Calculated properties

According to r2SCAN, the point defect V_O (q = 0) (site 2 of 2) in NaCoNi2O6 [C2/m, no. 12] (30-atom simulation cell) has a calculated largest gap near EF of 0.722 eV and a calculated HOMO-LUMO gap of 0.722 eV.
At the HSE06 level, the point defect Sb_Te in Cd3HgSe2Te2 [Amm2, no. 38] (substituted fraction x = 1/8) shows a calculated largest gap near EF of 0.471 eV and a calculated HOMO-LUMO gap of 0.000 eV.
At the HSE06 level, the point defect V_Pb (q = 0) in BaPb2S3 [P-3m1, no. 164] (24-atom simulation cell) shows a calculated largest gap near EF of 1.264 eV and a calculated HOMO-LUMO gap of 0.747 eV.
According to PBEsol, Ge substituting for Pb in tetragonal PbTiO3 [P4mm] (1 in 8) has a calculated largest gap near EF of 1.539 eV and a calculated HOMO-LUMO gap of 1.539 eV.
According to HSE06, Ge substituting for P (next to 2 Al and 2 B) in GaAl3B2P6 [C2] (1 in 18) (remark: doubtful) has a calculated largest gap near EF of 0.429 eV.
At the r2SCAN level, the point defect N_O (site 6 of 6) in Sr2H3B5O11 [C2, no. 5] (substituted fraction x = 1/22) shows a calculated largest gap near EF of 3.715 eV and a calculated HOMO-LUMO gap of 1.797 eV.
According to HSE06+D3(BJ), the point defect V_S (q = 0) (next to 3 Pt) in HfPtS2Se2 [P3m1, no. 156] (24-atom simulation cell) has a calculated largest gap near EF of 0.270 eV and a calculated HOMO-LUMO gap of 0.270 eV.
At the HSE06 level, the point defect Ge_Al (next to 4 P) in In3Al2NP4 [Cm, no. 8] (substituted fraction x = 1/6) shows a calculated largest gap near EF of 0.228 eV and a calculated HOMO-LUMO gap of 0.000 eV.